Rb3Mg2Br2Cl5 (I4/mmm)
functional: r²SCAN+rVV10
shear modulus G: 13.1 GPa
elastic modulus: 33.9 GPa
Poisson ratio (ν): 0.30
ρ: 3.21 g cm⁻³
B: 28.3 GPa
universal anisotropy index A^U: 1.4

MnFe(PO4)2 (Pmn21)
functional: r²SCAN+U
shear modulus G: 45.9 GPa
elastic modulus: 107 GPa
Poisson ratio (ν): 0.16
ρ: 3.61 g cm⁻³
B: 52.5 GPa
universal anisotropy index A^U: 0.83